amorphous phase of HfSiO4, reaction Hf-O + H2O → Hf-OH + H-O of one molecule with one Hf-O bond, at one 1.98 Å bond picked as typical, with the attacked Hf bonded to 6 O, and the leaving O to 1 Si and 1 Hf at an angle of 134° to the bond, with the molecule beside it, before it reacts by r2SCAN+rVV10 (remark: a learned potential made the glass; other bonds change too) -> Hf–O distance (attacked atom to leaving atom) 1.99 Å, internuclear distance r between the attacked hafnium and the oxygen of the attacking molecule 4.37 Å, O–H distance (O from the molecule, H the transferred atom) 0.97 Å, d(O_leaving–H_transferred) 3.88 Å
Si(100)-2×1:Cl, with a single Cl on every dimer atom, B2H6 adsorbed, surface cell area 1.18 nm², p = 10 Pa by transition-state theory on r2SCAN+rVV10 (remark: not checked against measurements) -> log10 of the equilibrium fractional coverage by the intact molecule at 250 °C, ignoring reactions -8.8
α-cristobalite SiO2(101) with 4.9 Si-CH3 per nm², band of the umbrella of CH3 bonded to Si (mixed with the Si-C stretch of CH3 bonded to Si; 8 modes per cell), supercell cross-section 1.6 nm² by r2SCAN+rVV10 (remark: such values missed their lab check in r2SCAN+rVV10) -> mean harmonic wavenumber weighted by IR intensity 1280 cm⁻¹, harmonic frequency with H replaced by D 1026 cm⁻¹
reaction MoO2(acac)2* → MoO2(CH3C(O)CC(CH3)O)(acac)* + H* on Mo(110), acac: acetylacetonate by rev-vdW-DF2 (remark: this method puts whole depositions too far uphill; close to its periodic image, so may depend on the cell's size) -> surface reaction energy ΔE, each adsorbate in its own cell -1.16 eV
amorphous In-Ga-Zn oxide (In:Ga:Zn = 5:1:3), O atom (bonded to 4 In; 2.81 Å from the defect) at interstitial H (charge -1; as H on metal; nearest metals In at 1.8 Å, Ga at 2.0 Å, Ga at 2.6 Å, Zn at 2.8 Å and In at 3.4 Å) by DFT (r2SCAN) (remark: such values missed their lab check; a learned potential made the glass; usually not the lowest form at this charge) -> ¹⁷O quadrupole coupling constant (C_Q) -2.45 MHz, electric-field-gradient (EFG) asymmetry η 0.87
reaction Al(acac)(CH3)2* → Al(acac)(CH3)* + CH3* on Al/Rh-terminated RhAl(110), acac: acetylacetonate by rev-vdW-DF2 (remark: this method missed its lab check; the saddle has no imaginary mode on a rigid slab; an earlier saddle may be higher) -> activation energy from the adsorbed reactant 0.15 eV, apparent activation barrier, referenced to the gas-phase reactant -1.38 eV
bare W(100) slab, one impact of a neutral 15 eV He atom, normal impact, in-plane distance from the aim point 1.45 Å for outermost-layer W and 1.35 Å for W at depth 1.5 Å, sample at 0 K, depths referenced to the topmost host atom, negative outward by r2SCAN molecular dynamics (remark: one trajectory, not a mean) -> slab kinetic energy at 243.2 fs 2.52 eV
fluorite-type cobalt disilicide (Fm-3m, cubic), vacancy-mediated As diffusion on the Si sublattice, path: the lowest for long-range travel by RPBE (remark: a rival form or path lies close; not checked against measurements) -> volume of migration, defined as +∂E_m/∂p 3.0 Å3, lowest slope of migration energy vs. tensile biaxial strain in the (001) plane among hop orientations -150 meV/%, highest slope of migration energy vs. tensile biaxial strain in the (001) plane among hop orientations 40 meV/%, min. dE_m/dε over orientations (uniaxial stress ∥ [100], tensile ε > 0) -46 meV/%, largest (most positive) strain coefficient of the migration energy among orientations, under uniaxial tension along [100] 71 meV/%
transition state 2 for aqueous-phase rupture of the Si–N bond by H₂O with H3PO4 assistance in a Si(NH2)F2-NHSiH3 cluster representing silicon nitride, 3 further explicit waters, etchant at 1 mol/L, associative path; at this point: Si-O forms by B3LYP-D4/C-PCM -> length of the Si–N bond to the leaving group 1.736 Å, imaginary-mode frequency ν_i (magnitude) 87 cm⁻¹, bond-forming Si–O distance 2.858 Å, angle of the bond being formed to the leaving-group bond 174 degrees
amorphous InGaZnO4 with one O atom replaced by N, at an O site originally bonded to Ga at 1.92 Å, Zn at 2.00 Å, Ga at 2.11 Å, In at 2.25 Å by HSE06 (relaxed in HSE06) (remark: a learned potential made the glass; not checked against measurements, and a related check on crystals missed; the RPA puts such levels lower in energy; one site in one model) -> trap depth E_c − E_t (-1/+1) 1.04 eV
Ga-Zn-O in the amorphous phase (Ga:Zn at. ratio 5:1), O atom (neighbours Ga at 1.86 Å (which has 4 O), Ga at 1.87 Å (5 O), Ga at 1.87 Å (5 O)), quenched structure 1, no defects by r2SCAN ΔSCF (remark: not checked against measurements; a learned potential made the glass) -> O 1s binding energy relative to the average for oxygen in the defect-free film 0.61 eV
amorphous In-Ga-Zn oxide (In:Ga:Zn = 1:1:4), Ga atom (neighbours O at 1.83, 1.86, 1.87 and 1.88 Å; nearest metal In at 2.96 Å), defect-free, quenched sample 4 by DFT (r2SCAN) (remark: not checked against measurements; a learned potential made the glass) -> Ga 1s binding energy shift in the initial-state approximation, relative to the Ga mean in the pristine film -0.23 eV
otherwise clean Si(001)-(2×1) surface, reaction Br* + H* → HBr(g) (recombinative desorption) at the two atoms of one dimer (Ge-Br and Ge-H), periodic surface cell, 2.36 nm² by RPBE//r2SCAN+rVV10 (remark: not checked against measurements) -> reaction energy including product desorption 1.47 eV, reaction energy with products still adsorbed 1.44 eV, desorption energy of the volatile product 0.03 eV
gaseous HfOBr2⁻, doublet, anion of: dibromooxohafnium by ωB97X-D3(BJ) -> interatomic distance d(Hf-O) 1.773 Å, centre-to-ligand Hf–Br distance 2.595 Å, Br–Hf–Br valence angle 125 degrees, θ(Br–Hf–O) 114 degrees
isolated neutral S–Ba atom pair, lowest-lying state found, measured from the free-atom dissociation limit by scalar-relativistic Hartree-Fock (remark: not checked against measurements) -> potential energy of interaction with the atoms 0.25 Å apart 9243.3 eV, potential energy of interaction with the atoms 0.3 Å apart 6131.5 eV, potential energy of interaction with the atoms 0.35 Å apart 4132.3 eV, potential energy of interaction with the atoms 0.4 Å apart 2899.7 eV, potential energy of interaction with the atoms 0.45 Å apart 2112.3 eV, potential energy of interaction with the atoms 0.5 Å apart 1586.7 eV
3-hexyne adsorbed on β-Si3N4(0001) with 6.0 F and 6.0 NH per nm², associative (non-dissociative) adsorption at 0.67 nm⁻² by r2SCAN+rVV10 -> smallest interatomic distance between non-bonded adsorbate H and surface H atoms 2.06 Å
the reaction acac* + HCOOH* → Hacac* + HCOO* on Ru(10-11), Hacac: acetylacetone (enol), acac: acetylacetonate by rev-vdW-DF2 (remark: this method missed its lab check) -> activation energy E_a (reference: reactants adsorbed separately) 0.43 eV
the aqueous cleavage of the Si-Ge bond of Si(SiH3)2(OH)-GeH3 (a cluster model of SiGe) by water, 3 further explicit waters, in pure water, direct path with no adduct by PBE0-D3(BJ)/SMD//B3LYP-D4 (remark: this method missed its lab check; in ωB97M-V/SMD it lies below a neighboring minimum, so is no barrier from that side) -> TS1 Gibbs energy at 25 °C referenced to the separated reactants (silicon–oxygen bond formation, silicon–germanium bond cleavage and hydrogen transfer) 69.3 kJ mol⁻¹, Gibbs energy ΔG of transition state 2 (transfer of hydrogen) relative to the infinitely separated reactants at 25 °C 68.7 kJ mol⁻¹
hydrogenated amorphous silicon carbide (SiC:H) with 42% H (modelled as Si40C44H60), reaction Si-H + H2 → Si-H + H2 of one molecule with one Si-H bond, at one 1.48 Å bond picked as typical, with the attacked Si bonded to H at 1.48, C at 1.85, C at 1.87 and C at 1.89 Å, and the leaving H to 1 Si by r2SCAN on r2SCAN+rVV10 geometries (remark: barely checked against measurements; the glass is a bond-switching model; other bonds change too; probably about 0.2 eV too low, to judge by coupled cluster on molecules) -> TS energy (relative to the isolated molecule and bare glass) 2.79 eV, activation energy E_a from the lowest-energy pre-reaction state at the bond 2.79 eV
a-SiO_x with x = 1.75 (simulation cell: Si40O70), reaction Si-Si + HF → Si-F + H-Si of one molecule with one Si-Si bond, for a typical Si–Si bond of 2.32 Å, with 3 O and 1 Si neighbors on the attacked atom and 2 O and 2 Si on the leaving atom, whose other bonds make angles of 106°, 106° and 117° with this bond by r2SCAN+rVV10 (remark: not checked against measurements; the glass is a bond-switching model) -> ΔE(free molecule + empty glass → pre-reaction complex) -0.09 eV
complex between the products HfF3 and HF of the gas-phase HfF4 + H abstraction reaction, 2S+1 = 2 by r2SCAN-D4//ωB97X-D3(BJ) (remark: not checked against measurements; strong spin-orbit coupling is left out) -> H_rel (298 K, separated reactants as zero) 63.1 kJ mol⁻¹
monoclinic HfO2 (P21/c), C on O's site next to interstitial H, on the O site with 3 Hf neighbours at a mean 2.08 Å, net spin 0 μB at charge +3 and 1 μB at charge +2, in a metastable form at charge +3 by HISS (remark: it has rearranged away from the named sites; one charge is never the lowest (negative U); one vibration describes it poorly; the host also self-traps holes; such values missed their lab check) -> emission bandwidth at 0 K for hole capture by a center of charge +2 0.42 eV
4H-silicon carbide (P6_3mc, hexagonal), point defect Cl(C), C_h site, net magnetic moment 1 μB when the charge is +2 and 0 μB when it is +1 by DD-r2SCAN (remark: the spin is unsure; such values missed their lab check) -> lattice relaxation energy in charge state +2, starting from the relaxed structure of charge state +1 0.50 eV, mean number of phonons emitted (Huang–Rhys factor) on relaxing in charge state +2 from the charge +1 geometry 7.6, effective phonon energy ħΩ in charge state +2, along the +2/+1 configuration coordinate 60 meV, lattice relaxation energy in charge state +1, starting from the relaxed structure of charge state +2 0.35 eV, mean number of phonons emitted (Huang–Rhys factor) on relaxing in charge state +1 from the charge +2 geometry 5.3, effective phonon energy ħΩ in charge state +1, along the +2/+1 configuration coordinate 58 meV
hafnium disilicide (HfSi2) (Cmcm, orthorhombic), slip along [100] on the (010) plane, slip cut through an interlayer gap of 1.55 Å, lattice constants b > a > c by PBEsol on r2SCAN geometries (remark: not checked against measurements) -> unstable stacking fault energy γ_usf with relaxation only normal to the slip plane 1982 mJ/m²